Computed values

low quartz (SiO2), C at the Si position neighboring a Cu interstitial, charge +2, spin 1/2, about C1 symmetry, nucleus: O with 2 Si at 1.67 to 1.68 Å and 1 Cu at 1.94 Å, 1.94 Å from the atom with the most spin by HSE06 hybrid DFT → isotropic ¹⁷O hyperfine coupling a -16.9 MHz, axial ¹⁷O hyperfine coupling b (A∥ = a + 2b) -4.81 MHz, quadrupole coupling eQVzz/h of ¹⁷O 5.10 MHz, field-gradient asymmetry η 0.60, net spin on the atom (in its Voronoi cell) 0.021 electrons, net s spin on the atom (in its PAW sphere) 0.002 electrons
wurtzite ZnO (P63mc), Co on Zn's site, charge 0, spin 3/2, about C3v symmetry, nucleus: O with 4 Zn at 1.97 to 1.98 Å, 3.22 Å from the atom with the most spin by r2SCAN on HSE06 geometries (remark: in a test radical the isotropic part was over 25% off the all-electron value) → isotropic ¹⁷O hyperfine coupling a -0.15 MHz, axial ¹⁷O hyperfine coupling b (A∥ = a + 2b) -0.36 MHz
monoclinic HfO2 (P2_1/c, no. 14), Mn at the Hf position, charge 0, spin 3/2, about C1 symmetry, nucleus: O with 1 Mn at 1.84 Å and 2 Hf at 2.09 to 2.15 Å, 1.84 Å from the atom with the most spin by PBEsol on HSE06 geometries → isotropic ¹⁷O hyperfine coupling a 0.47 MHz, axial ¹⁷O hyperfine coupling b (A∥ = a + 2b) 4.24 MHz, quadrupole coupling eQVzz/h of ¹⁷O -4.12 MHz, net spin on the atom (in its Voronoi cell) 0.072 electrons
alpha-Al2O3 (R-3c), C on Al's site next to a vacancy of O, charge 0, spin 1/2, about C1 symmetry, nucleus: O with 3 Al at 1.76 to 1.84 Å, 2.75 Å from the atom with the most spin by PBEsol on HSE06 geometries (remark: this charge is never the stable one) → isotropic ¹⁷O hyperfine coupling a -9.64 MHz, axial ¹⁷O hyperfine coupling b (A∥ = a + 2b) -3.67 MHz, quadrupole coupling eQVzz/h of ¹⁷O 3.48 MHz, net spin on the atom (in its Voronoi cell) 0.025 electrons